| crystal | space group | system | functional | remark | result |
|---|---|---|---|---|---|
| CH3O adsorbate on Ru/Si-terminated RuSi(110) in the CsCl structure | - | - | rev-vdW-DF2 | - | adsorbate net charge from Bader charge analysis -0.81 e; Δφ on adsorption at 0.97 nm² per adsorbate -0.21 eV; harmonic ν_max of the adsorbate 3019 cm⁻¹ |
| Mo on Al's site in a stack of amorphous Al2O3 between Mo(110) electrodes with 6.2 more O per nm² | - | 1.9 Å from the electrode surface plane at interface 1, coordinated by 5 O, 8.9×10¹³ cm⁻² | PBEsol | one site in one model; includes another atom's leaving its site; includes a wider rearrangement of the stack; not checked against measurements | formation energy at the electrode's Fermi level (against bcc Mo and fcc Al) 1.95 eV |
| Al2Sc | Fd-3m, No. 227 | Al_i defect | PBEsol | not checked against measurements | effective E_f of the defect in stoichiometric material at 300 °C 3.63 eV |
| 4H-SiC | - | O_i defect, 4H polytype, charge +1, spin 1/2, about Cs symmetry, nucleus: C with 1 O at 1.39 Å and 2 Si at 1.81 Å, with the most spin | HSE06 | - | ¹³C hyperfine A-tensor eigenvalue closest to zero 2.66 MHz; principal ¹³C hyperfine coupling constant of intermediate magnitude 6.21 MHz; largest-magnitude principal value of the ¹³C hyperfine tensor 215 MHz; part of the ¹³C hyperfine constant a_iso due to core-electron spin polarization -80.3 MHz |
| the gas-phase silylation SnCl2 + SiH4 → Sn(SiH3)Cl + HCl | - | - | ωB97M-V//ωB97X-D3(BJ) | - | quantum tunnelling correction factor at 100 °C from the Eckart model for the highest transition state 1.6; quantum tunnelling correction factor at 200 °C from the Eckart model for the highest transition state 1.3; quantum tunnelling correction factor at 300 °C from the Eckart model for the highest transition state 1.2; quantum tunnelling correction factor at 400 °C from the Eckart model for the highest transition state 1.2 |
| Ti(CH3NCH2)(N(CH3)2)Cl2 at the Al-terminated Al3Ti (110) surface | - | - | optB88-vdW//rev-vdW-DF2 | the same calculation in rev-vdW-DF2 missed its lab check | ΔE_f (vs. Ti(s), CH4(g), NH3(g), HCl(g), H2(g)) -1.86 eV |
| vacuum-separated ZrO2 (100) slab containing 8 cation planes and constructed from the tetragonal structure (space group P42/nmc) | - | 3 O removed from each face of the 37 Å² slab cell with 2 F added for each one, indexed using cell edges of 3.6, 3.6 and 5.2 Å | r2SCAN+rVV10 | not checked against measurements; it may have no barrier to the lower form; only metastable | mean cation Bader charge Q_B in cation layer 1 from the higher-vacuum-level side 2.76 e; mean cation Bader charge Q_B in cation layer 2 from the higher-vacuum-level side 2.70 e; mean cation Bader charge Q_B in cation layer 3 from the higher-vacuum-level side 2.68 e; mean cation Bader charge Q_B in cation layer 4 from the higher-vacuum-level side 2.69 e; mean cation Bader charge Q_B in cation layer 5 from the higher-vacuum-level side 2.69 e; mean cation Bader charge Q_B in cation layer 6 from the higher-vacuum-level side 2.70 e |
| amorphous Al2O3 surface bearing 7.2 OH groups per nm² | - | reaction O-H* + Mo(PhEt)2 → O-Mo(PhEt)(PhEt·H)* (Mo(PhEt)2 = bis(ethylbenzene)molybdenum) at a full inhibitor layer of ethanol (bound by EtOH + OH* → C2H5O* + H2O; 5.4 per nm²), less one molecule per cell,, surface cell area 1.11 nm² | optB88-vdW//r2SCAN+rVV10 | not checked against measurements; a spectator ligand has slipped on or left its metal; one patch of a glass that a learned potential made; the slab has a lower form | E(adsorbed products) − E(separated reactants) 0.97 eV |
| a-InGaO (In:Ga = 1:2) | - | Ga atom (bonded to 4 O and 1 H; to 5 O without the defect; 1.91 Å from the defect) at an O vacancy holding two H (charge 0; as two H on metals; the missing O was bonded to 4 Ga; nearest metals Ga at 1.6 Å, Ga at 2.1 Å, Ga at 2.3 Å, Ga at 2.3 Å and Ga at 3.2 Å) | HSE06 on r2SCAN geometries | such values missed their lab check; a learned potential made the glass | ⁷¹Ga C_Q 16.2 MHz |
| wurtzite ZnO | P6_3mc, No. 186 | Cr_Zn defect, using elemental reference phases for the atomic chemical potentials | rev-vdW-DF2 with HSE06 band edges | not checked against measurements | formation energy (E_F = E_g/2) -1.33 eV; lowest-formation-energy charge state at midgap 2 e |
| isolated Mg⁰–Ti⁰ atom pair | - | lowest state found, E(AB) − E(A) − E(B) | scalar-relativistic MP2 | not checked against measurements | V(r = 0.15 Å) 9353.2 eV; V(r = 0.2 Å) 5352.2 eV; V(r = 0.25 Å) 3358.6 eV; V(r = 0.3 Å) 2279.0 eV; V(r = 0.35 Å) 1625.1 eV; V(r = 0.4 Å) 1141.5 eV |
| CCO* dissociation into CO* and C* on Mo(111) | - | - | rev-vdW-DF2 | not checked against measurements | reaction energy at infinite separation of the adsorbed species 0.58 eV |
| free-standing rutile (P42/mnm) GeO2(101) slab with 6 cation layers | - | 2×1 supercell, 2 HCl adsorbed on each surface per 46 Å² cell | r2SCAN on r2SCAN+rVV10 geometries | not checked against measurements; sensitive to the arrangement of H | vacuum-level difference ΔE_vac between the two sides (absolute value) 0.00 eV |
| polar orthorhombic HfO2 | Pca2_1, No. 29 | Lu_Hf defect, lowest formation energy configuration for each q | r2SCAN | not checked against measurements | relaxation volume at charge -1, Fermi level at the top of the valence band 5.2 Å^3; trace of the relaxation volume tensor for q = -1, E_F at the CBM 3.5 Å^3; dΔE_f/dε for (001) in-plane biaxial strain (positive in tension), q = -1, ε_F = 0 at the VBM -91 meV/%; strain derivative of the defect formation energy under uniaxial tension along [100], charge state -1, Fermi level at the VBM -6 meV/% |
| B4-type AlN with 25% of its cation sites occupied by Sc, columnar dopant ordering along the c axis | - | relaxed lattice, Al36Sc12N48 simulation cell | HSE06 | - | piezoelectrically stiffened longitudinal sound velocity along the c axis 9.54 km s⁻¹ |
| β-Si3N4 | P6_3/m, No. 176 | As_Si defect, charge state -2, total spin 1/2, approximate point group C1 | HSE06 | this charge is never the stable one | total net spin on arsenic atoms 0.57 electrons; total net spin on nitrogen atoms 0.34 electrons; total net spin on silicon atoms 0.09 electrons |
| NH3 adsorbate on the Co/Si-terminated CoSi(100) facet | - | - | rev-vdW-DF2 | - | shortest adsorbate-to-substrate N–Co bond distance 2.03 Å; intra-adsorbate N–H bond length 1.02 Å |
| α-GaN | - | Ga_N defect, charge 0, spin 1, about C3v symmetry, nucleus: N with 4 Ga at 1.91 to 1.96 Å, 3.28 Å from the atom with the most spin, mean of 3 alike | DD-PBE0 on HSE06 geometries | - | a_iso(¹⁴N) 1.01 MHz; axial part b of the ¹⁴N hyperfine interaction (A∥ = a_iso + 2b) 0.37 MHz; ¹⁴N quadrupole coupling constant e²qQ/h -0.92 MHz; integrated spin magnetization in the atom's Voronoi volume 0.014 electrons |
| HF2⁻ attack in aqueous solution that breaks the Si–Si bond of SiH2-Si on a (100)-type edge of a ten-atom silicon cage passivated with hydrogen | - | associative attack at 1 molar etchant, with 3 more water molecules included explicitly | LC-ωPBE-D3(BJ)/SMD//B3LYP-D4 | this method missed its lab check | relative Gibbs energy of the pre-reactive complex (25 °C, separated reactants as zero) 26.2 kJ/mol; G(TS1) − ΣG(isolated reactants) at 25 °C (Si–F bond formation and 2 H transfers) 76.7 kJ/mol; Gibbs free energy of the first intermediate (adduct) relative to the separated reactants at 25 °C 66.2 kJ/mol; free energy of intermediate 2, with the bond cleaved and a new group on the centre, relative to the isolated reactants at 25 °C 105.8 kJ/mol; TS3 free energy referenced to the free reactants (H transfer, 25 °C) 97.2 kJ/mol; Gibbs energy ΔG of the post-reactive complex relative to the reactants at infinite separation (25 °C) -29.3 kJ/mol |
| reaction [VO2F(OH)]⁻(aq) ⇌ [VO3F]²⁻(aq) + H⁺(aq) | - | - | ωB97M-V/SMD//B3LYP-D4 with 12 explicit outer waters plus a DLPNO-CCSD(T) correction found without them | the same calculation in ωB97M-V/SMD missed its lab check; the method's mean absolute error on like measurements is 1.9 log units; a large T1 diagnostic | acid dissociation exponent at 25 °C 7.8 |
| W | Im-3m, No. 229 | Al substituting for W at the unstable stacking fault for 1/2[1-11] slip on (110) | PBEsol on r2SCAN geometries | not checked against measurements | segregation energy at the site closest to the fault plane (negative = bound) -0.496 eV |
| Al3Sc | Pm-3m, No. 221 | sulfur hopping between interstitial positions | PBEsol + harmonic transition-state theory on rescaled r2SCAN geometries and vibrations | not checked against measurements; most of the impurity would be trapped at vacancies, so a measured diffusivity would be lower | log₁₀ D (D in m²/s) at 100 °C -16.7; log₁₀ D (D in m²/s) at 400 °C -12.4; log₁₀ D (D in m²/s) at 800 °C -10.5; activation energy for diffusion from the Arrhenius slope at 400 °C 0.71 eV; log₁₀ of the diffusivity prefactor in m²/s at 400 °C -7.1 |
| a-GaZnO (Ga:Zn = 1:5) | - | O atom (bonded to 4 Zn; 3.01 Å from the defect) at an O vacancy (charge 0; the missing O was bonded to 2 Ga and 1 Zn; nearest metals Ga at 1.4 Å, Ga at 1.6 Å, Zn at 1.7 Å, Zn at 3.3 Å and Zn at 3.4 Å) | LAK on r2SCAN geometries | such values missed their lab check; a learned potential made the glass | ¹⁷O QCC (C_Q) -1.96 MHz |
| gas-phase reaction HfCp2Me2 + HF → HfCpMe2F + CpH | - | - | ωB97M-V//PBE0-D3(BJ) | not checked against measurements; the barrier from the reactants' complex may be much higher | one-step barrier height in enthalpy at 298 K with respect to the free reactants 62.7 kJ/mol; single-step activation free energy from separated reactants at 298 K and 1 bar 102 kJ/mol; single-step activation free energy from separated reactants at 500 K and 1 bar 130 kJ/mol; single-step activation free energy from separated reactants at 700 K and 1 bar 158 kJ/mol |
| isolated H⁰–Sc⁰ atom pair | - | lowest-energy state found, ratio of the interatomic potential to the unscreened nuclear repulsion | scalar-relativistic r2SCAN | not checked against measurements | screening function of the repulsive pair potential at 0.25 Å 0.300; screening function of the repulsive pair potential at 0.3 Å 0.251; screening function of the repulsive pair potential at 0.35 Å 0.208; screening function of the repulsive pair potential at 0.4 Å 0.171; screening function of the repulsive pair potential at 0.45 Å 0.140; screening function of the repulsive pair potential at 0.5 Å 0.116 |
| amorphous SiO2 surface bearing 4.1 OH groups per nm² | - | reaction [C2F3O2]* + Ru(EtCp)2 → EtCp* + [C2F3O2]Ru(EtCp) (Ru(EtCp)2 = bis(ethylcyclopentadienyl)ruthenium) at a full inhibitor layer of CF3COOH (bound by CF3COOH + OH* → C2O2F3* + H2O; 3.4 per nm²), 1.45 nm² periodic slab, gas held at 10 Pa | transition-state theory on rev-vdW-DF2//r2SCAN+rVV10 | not checked against measurements; crowded by its periodic images; from a constrained structure, not a true saddle; one patch of a glass that a learned potential made; the slab has a lower form; with estimated vibrations | E_a(from adsorbed state, 250 °C) in the Arrhenius rate law 3.33 eV; log10 of the surface reaction rate constant relative to the adsorbed state, k in s⁻¹, T = 250 °C -21.0 |
| Si(100)-(2×1), with one H on each dimer atom | - | reaction Si-H* + SiCl4 → Si-SiCl3* + HCl (ligand exchange on a hydrogen-ended surface), 1.18 nm² cell | r2SCAN+rVV10 | not checked against measurements | adsorption energy before reaction, E(adsorbed) − E(separated) -0.29 eV; E_rxn (separated products vs. separated reactants) 0.47 eV; pre-desorption reaction energy, from separated reactants to adsorbed products 0.30 eV; energy required to desorb the gaseous product 0.17 eV |
| the gas-phase dissociation C2F → CF + C | - | parent molecule: fluoroethynyl radical | CCSD(T)//ωB97X-D3(BJ) | not checked against measurements | ΔE_diss(0 K) 5.11 eV |
| reaction NiCl* → Ni* + Cl* on Ni-terminated δ-Ni2Si(100) (axes b < a < c) | - | - | RPBE//rev-vdW-DF2 | this method puts whole depositions too far uphill | reaction energy at infinite separation of the adsorbed species 0.07 eV |
| Hf5CuSb3 | P6_3/mcm, No. 193 | r2SCAN lattice parameters and atomic positions | r2SCAN | - | v_F (Fermi-surface average) 4.46 ×10⁵ m/s |
| I-covered Pt(111) at a coverage of 11.2 I atoms/nm², starting from the clean surface | - | 0.80 nm² supercell | r2SCAN+rVV10 | a rebuilt layer, which a real surface needn't reach; r2SCAN+rVV10's magnetism here may be an artefact | mean q_Bader(Pt) before modification, lifted surface Pt bonded to 6 added I atoms -0.06 e; average Bader charge after modification on lifted surface Pt bonded to 6 added I 0.07 e |
| AsCl⁻ + F dissociation channel of electron attachment to an isolated AsFCl molecule | - | - | PBE0-D3(BJ)//ωB97X-D3(BJ) | not checked against measurements | thermodynamic threshold (T = 0 K) 3.03 eV |